According to r2SCAN, orthorhombic Ag$_5$Au$_2$In [Pbam, orthorhombic] has an avg. Bader vol. (Ag) of 16.9 Å^3, an avg. Bader vol. (Au) of 20.6 Å^3 and an avg. Bader vol. (In) of 16.9 Å^3. At the r2SCAN level, hexagonal C$_2$SnV$_4$Zn [P-6m2, hexagonal] shows an avg. Bader vol. (V) of 9.8 Å^3, an avg. Bader vol. (Zn) of 18.2 Å^3, an avg. Bader vol. (Sn) of 21.8 Å^3 and an avg. Bader vol. (C) of 11.1 Å^3. At the r2SCAN level, Y2IrPt3Ga4 [P-4m2] shows an avg. Bader vol. (Y) of 15.4 Å^3, an avg. Bader vol. (Ir) of 22.0 Å^3, an avg. Bader vol. (Pt) of 24.8 Å^3 and an avg. Bader vol. (Ga) of 13.6 Å^3. According to r²SCAN+rVV10, Au2GaBr6 [C2/c] has an avg. Bader vol. (Au) of 25.5 Å^3, an avg. Bader vol. (Ga) of 13.2 Å^3 and an avg. Bader vol. (Br) of 35.4 Å^3.